[r²SCAN+rVV10] amorphous SiO2 with a surface OH concentration of 4.1 × 10¹⁴ cm⁻², etch step (*O)3SiF + HF(g) + HF(g) → (*O)2SiF2 + *OH + HF(g) (HF breaking the Si-O back bond, with a second HF as the proton's relay), four-coordinate silicon site, initial bond distances 1.56 Å to fluorine and 1.61, 1.62 and 1.63 Å to oxygen, 1.45 nm² cell (remark: one patch of a glass that a learned potential made; one site of one small amorphous model; the surface is metastable, as it has a lower form): lower bound on the transition state's imaginary frequency = 688 cm-1